Computed values

r²SCAN gives an O atom (bonded to 4 In; 3.59 Å from the defect) at interstitial H (charge -1; as H on metal; nearest metals Zn at 1.7 Å, In at 1.8 Å, Zn at 2.7 Å, Zn at 2.8 Å and Zn at 2.8 Å) in indium zinc oxide (amorphous, 1 In per 1 Zn) (remark: not checked against measurements; a learned potential made the glass; usually not the lowest form at this charge; without the cell's charged background, about 0.2 eV higher per unit of positive charge; with the core hole its sign may differ) a ΔEB(O 1s, initial state) with respect to the pristine-film O average of 0.73 eV and an initial-state O 1s core-level binding energy shift relative to the same atom in the defect-free structure of 0.00 eV.

LAK on r²SCAN geometries predicts that a Zn atom (bonded to 4 O; 2.37 Å from the defect) at interstitial H (charge +1; as a hydroxyl; nearest metals Zn at 2.4 Å, Zn at 2.4 Å, Zn at 2.5 Å, Zn at 2.7 Å and Zn at 2.8 Å) in a-In–Ga–Zn–O with cation ratio In:Ga:Zn = 1:1:4 (remark: such values missed their lab check; a learned potential made the glass) has a ⁶⁷Zn NQCC (C_Q) of -27.7 MHz.

r²SCAN ΔSCF on r²SCAN+rVV10 geometries predicts that a C atom (bonded to H, 2 C and Ru; C-C 1.42 to 1.51 Å, C-Ru 2.21 Å; one of 3 alike) of intact adsorbed (benzene)(1,3-cyclohexadiene)ruthenium on Ru(0001) with a quarter monolayer of atomic oxygen adsorbed at hcp hollows in a (2×2) arrangement (at a coverage of 0.99/nm²) (remark: not checked against measurements) has an initial-state part of the C 1s shift (relative to C bonded to H, 2 C and Ru in gaseous Ru(C6H6)(chd), 1.43, 1.52 and 2.16 Å from its heavy neighbours, after adding the adsorbate-free surface's work function) of 1.48 eV.

LAK ΔSCF on r²SCAN geometries gives an In atom (with a share of the trapped electrons; neighbours O at 2.10, 2.19, 2.34 and 2.63 Å; nearest metal Zn at 2.86 Å; 2.0 Å from the defect) at an O vacancy holding one H (charge -1; as H on metal; the missing O was bonded to 1 In, 2 Ga and 1 Zn; nearest metals Zn at 1.6 Å, In at 2.0 Å, Ga at 2.3 Å, In at 3.2 Å and Ga at 3.4 Å) in a-InGaZnO4 (low density, 5.24 g/cc) (remark: not checked against measurements; a learned potential made the glass; it may ionize in a larger cell; metals trap two of the electrons, and in HSE06 such forms are almost never as stable as charge +1; without the cell's charged background, about 0.2 eV higher per unit of positive charge) an In 3d chemical shift in binding energy, referenced to the average of all In sites in the defect-free film of -0.89 eV.